First-principles data

a (112)-oriented CaPt2Al2 surface in I4/mmm was studied in DFT (r2SCAN), where its work function equals 4.0 eV.

The (001) surface of Zr6Ti2Re in C2/m was studied in DFT (r2SCAN), where its work function equals 3.2 eV.

a (121)-oriented perovskite calcium iridate surface was studied in DFT (r2SCAN), where its work function equals 5.1 eV.

Within DFT (r2SCAN), the (331) surface of TiIr2Zn in Fm-3m is found to have a work function of 4.4 eV.

a (10-11)-oriented Sr2Cu3Zn8Al6 surface in R-3m was studied in DFT-PBEsol, where its work function equals 3.7 eV.

Within DFT (r2SCAN), a (10-10)-oriented Ti5Si3C surface in P63/mcm is found to have a work function of 4.6 eV.

In the lab, VB2 (P6/mmm) shows a work function of 3.95 eV (thermionic constant term, thermionic emission). a (11-22)-oriented AlB2-type vanadium diboride surface was studied in DFT (r2SCAN), where its work function equals 4.7 eV.

a (20-25)-oriented VB3 surface in R-3m was studied in DFT (r2SCAN), where its work function equals 4.8 eV.

Within r2SCAN+rVV10, a (11-20)-oriented In2BiAs2 surface in P-6m2 is found to have a work function of 4.1 eV.

a (10-14)-oriented Nb19Ge5 surface in P-3 was studied in DFT (r2SCAN), where its work function equals 3.8 eV.

a (30-32)-oriented ZrRhIn surface in P-62m was studied in DFT (r2SCAN), where its work function equals 4.1 eV.

Within DFT (r2SCAN), a (21-30)-oriented MgTa2N3 surface in P63/mcm is found to have a work function of 3.4 eV.